Computed values

r²SCAN predicts that the (100) surface plane of TiNi8 (space group I4/mmm) (3.7 Å film) has a mean distance to the nearest neighbour of 2.366 Å, a distance between the film's outermost nuclei of 2.377 Å and a shortest distance between two atoms of 2.242 Å.
GGA-PBEsol predicts that the (001) surface plane of Sr3Zn3Ga (space group P-1) (14.6 Å film) has a mean distance to the nearest neighbour of 2.810 Å, a distance between the film's outermost nuclei of 12.86 Å and a shortest distance between two atoms of 2.532 Å.
GGA-PBEsol gives a (100) film of La2Ru2Ga2C (about 13 Å thick (on the ordered crystal's own axes), with In for the outermost Ga) a mean distance to the nearest neighbour of 2.295 Å, a height between the outermost atoms of 11.87 Å and a distance from a replaced site to the nearest atom of the rest of the film of 2.678 Å.
r²SCAN gives the (001) surface plane of TaNb2O6 (space group P42/mnm) (13.1 Å film) a mean distance to the nearest neighbour of 1.995 Å, a distance between the film's outermost nuclei of 11.67 Å and a shortest distance between two atoms of 1.942 Å.
r²SCAN gives the (311) surface plane of NbRh3 (space group Pm-3m) (3.5 Å film) a mean distance to the nearest neighbour of 2.514 Å, a distance between the film's outermost nuclei of 2.323 Å and a shortest distance between two atoms of 2.427 Å.
r²SCAN predicts that the (110) surface of Zr3ZnN (space group Cmcm) (9.5 Å film) has a mean distance to the nearest neighbour of 2.312 Å, a distance between the film's outermost nuclei of 8.414 Å and a shortest distance between two atoms of 2.064 Å.
r²SCAN predicts that the (110) surface plane of TaRu3Al2 (space group P4/mmm) (6.5 Å film) has a mean distance to the nearest neighbour of 2.587 Å, a distance between the film's outermost nuclei of 4.383 Å and a shortest distance between two atoms of 2.528 Å.
r²SCAN gives the (11-20) surface plane of Ca4In3 (space group R-3) (14.5 Å film) a mean distance to the nearest neighbour of 3.186 Å, a distance between the film's outermost nuclei of 13.68 Å and a shortest distance between two atoms of 3.032 Å.
HSE gives the (100) surface plane of BeZnSn2As4 (space group I-4) (14.3 Å film) a mean distance to the nearest neighbour of 2.392 Å, a distance between the film's outermost nuclei of 14.45 Å and a shortest distance between two atoms of 2.235 Å.
r²SCAN predicts that the (11-20) surface plane of Ba2Pd6AlSb (space group R-3m) (6.8 Å film) has a mean distance to the nearest neighbour of 2.644 Å and a shortest distance between two atoms of 2.483 Å.
r²SCAN predicts that the (110) surface plane of LiTaCoAl (space group F-43m) (12.5 Å film) has a mean distance to the nearest neighbour of 2.488 Å, a distance between the film's outermost nuclei of 13.15 Å and a shortest distance between two atoms of 2.373 Å.
r²SCAN gives the (110) surface plane of SrNiSi (space group P213) (8.8 Å film) a mean distance to the nearest neighbour of 2.438 Å, a distance between the film's outermost nuclei of 8.368 Å and a shortest distance between two atoms of 2.184 Å.